Simulation summary

PBEsol gives trigonal Co$_{5}$Pd$_{3}$SiGe$_{3}$ in P3m1 (in the unit cell of Co$_{5}$Ni$_{3}$SiGe$_{3}$) a ⟨d$_{NN}$⟩ of 2.312 Å and a first-shell ⟨d⟩ at the Pd site of 2.583 Å.